DFT-PBE run on Al2YLuO6 [Imm2] finished: lattice constant a = 5.222 Å, lattice constant b = 7.473 Å, lattice constant c = 5.222 Å, density = 6.744 g/cm³, mean distance to the nearest neighbour = 1.960 Å